Q: What does PBEsol give for Li4YTaO6 (C2)?
A: The volume per atom is 10 Å3/atom.